* the transition state of the gas-phase abstraction AlF3 + H → AlF2 + HF, doublet path: ωB97X-D3(BJ) d(Al–F) of the breaking bond 1.87 Å, Mayer bond order for the Al-F bond being cleaved 0.54, d(H–F) of the forming bond 1.11 Å, Mayer bond order of the incipient H···F bond 0.52
* the product complex of the gas-phase ligand exchange PtF6 + Al(CH3)3 → Pt(CH3)F5 + Al(CH3)2F, triplet: ωB97X-D3(BJ) d(Al–F) for the bond formed by the reaction 1.65 Å, Al-F MBO (bond formed on reaction) 1.12
* an intermediate of the gas-phase ligand exchange NbF5 + AlCl3 → NbClF4 + AlCl2F, singlet, with both the old and the new bonds: ωB97X-D3(BJ) d(Al–F) for the bond formed by the reaction 1.78 Å, Al-F MBO (bond formed on reaction) 0.64
* pre-reactive complex for gas-phase ligand exchange between AlF3 and Si2H6 to form AlHF2 and SiH3SiH2F, singlet: ωB97X-D3(BJ) r(Al–F) of the scissile bond 1.65 Å, MBO(Al–F) for the bond broken during the reaction 1.07, r(Si–H) of the scissile bond 1.53 Å, MBO(Si–H) for the bond broken during the reaction 0.68, d(Al–H) for the bond formed by the reaction 1.84 Å, Al-H MBO (bond formed on reaction) 0.27
* transition state for the gas-phase protolysis reaction AlF3 + H2O2 → Al(OOH)F2 + HF, singlet path: ωB97X-D3(BJ) d(Al–F) of the breaking bond 2.00 Å, Mayer bond order for the Al-F bond being cleaved 0.40, d(H–O) of the breaking bond 1.97 Å, Mayer bond order for the H-O bond being cleaved 0.04, d(Al–O) of the forming bond 1.76 Å, Mayer bond order of the incipient Al···O bond 1.04
* gaseous AlF, name: aluminium monofluoride: ωB97X-D3(BJ) R_Al–F 1.670 Å
* pre-reactive complex for gas-phase ligand exchange between NbF5 and Al(C2H5)3 to form Nb(C2H5)F4 and Al(C2H5)2F, singlet: ωB97X-D3(BJ) d(Al–F) for the bond formed by the reaction 2.04 Å, Al-F MBO (bond formed on reaction) 0.24
* pre-reactive complex for gas-phase ligand exchange between MoF6 and AlCl3 to form MoClF5 and AlCl2F, singlet: ωB97X-D3(BJ) d(Al–F) for the bond formed by the reaction 1.94 Å, Al-F MBO (bond formed on reaction) 0.36